{"compound": "CoAgTe4", "space_group": "P2/m", "system": "at 1.5 GPa", "method": "HISS", "volume [A^3/atom]": 25}
{"compound": "Al3In2As5", "space_group": "I-4m2, no. 119", "system": "at 3 GPa", "method": "DFT-r2SCAN", "volume [A^3/atom]": 24}
{"compound": "AlCuPdRh", "space_group": "F-43m, no. 216", "system": "under biaxial strain of +3% in the (111) plane", "method": "DFT-PBEsol", "volume [A^3/atom]": 14}
{"compound": "WNbTa2O6", "space_group": "R3, no. 146", "method": "PET-OMAD-S (machine-learned potential)", "volume [A^3/atom]": 11}